DFT results

Crystal & Case & Method & Remark & ¹¹⁵In HFC tensor principal value closest to zero [MHz] & Principal ¹¹⁵In hyperfine coupling constant of intermediate magnitude [MHz] & ¹¹⁵In hyperfine A-tensor eigenvalue with the largest absolute value [MHz] \\
\hline
InP & complex of Si incorporated on the In sublattice and O incorporated on the P sublattice, charge +1, spin 1/2, about Cs symmetry, nucleus: In with 4 P at 2.55 to 2.58 Å, 4.17 Å from the atom with the most spin, mean of 2 alike & HSE06 hybrid DFT & this charge is never the stable one; the isotropic part lacks core polarization & 51.4 & 52.4 & 62.7 \\
GaN & complex of a N monovacancy and In incorporated on the Ga sublattice, charge 0, spin 1/2, about Cs symmetry, nucleus: In with 3 N at 2.15 to 2.20 Å, part of the defect, 2.86 Å from the atom with the most spin & HSE06 hybrid DFT & the isotropic part lacks core polarization & 6.64 & 17.5 & 138 \\
m-HfO2 & complex of Ta incorporated on the Hf sublattice and In incorporated on the Hf sublattice, charge -1, spin 1/2, about C1 symmetry, nucleus: In with 7 O at 2.11 to 2.41 Å, part of the defect, 3.27 Å from the atom with the most spin & HSE06 hybrid DFT & the isotropic part lacks core polarization & 187 & 188 & 191 \\
cubic In2O3 & complex of Zn incorporated on the In sublattice and Ga incorporated on the In sublattice, charge 0, spin 1/2, on the In site with 6 O at a mean 2.18 Å and the In site with 6 O at a mean 2.19 Å, about C1 symmetry, nucleus: In with 6 O at 2.13 to 2.27 Å, 4.83 Å from the atom with the most spin & HSE06 hybrid DFT & a lower, rearranged state exists; the isotropic part lacks core polarization & -25.1 & -28.5 & -28.6 \\